Simulation summary

We ran TASK on O_i near the a-Al₂O₃/a-InGaZn₄O₇ interface (7.0 Å into the amorphous InGaZn4O7 from interface 2, bonded to 1 In + 3 Zn at charge +2, bonded to 1 Ga + 2 In + 1 Zn at charge -2) (remark: one site in one model; one charge is only metastable; the glass itself may hold the carrier; the defect moves or rebonds away from this site; the same calculation in HSE06 missed its lab check) and found that its defect level (+2/+1) above E_V of a-InGaZn₄O₇ is -0.58 eV and its defect level (+1/0) above E_V of a-InGaZn₄O₇ is -0.07 eV.